First-principles data

Formula  Symmetry  Theory  Remark  Enthalpy of mixing ΔH_mix from the C2/m end members Li2Ba2ZrS5 and Li2Ba2ZrSe5 [meV per atom]
Li2Ba2ZrSeS4  C2/m  optB88-vdW  doubtful: it includes the strain energy of another functional's geometry  8.450